We ran PBE+D3(BJ) on ordered MoS0.75Se0.5Te0.75 [No. 6] (+3% biaxial strain in (001), no Poisson relaxation) and found that its hole effective mass (harmonic mean over directions) is 0.990 m0, its E_strain is 21.57 meV atom⁻¹ and its average in-plane stress (σxx + σyy)/2 (tensile > 0) is 5.532 GPa.
When CrMnO4 [No. 65] is calculated with DFT-LDA (remark: doubtful: it includes the strain energy of another functional's geometry), the enthalpy of formation is -2.16 eV/atom.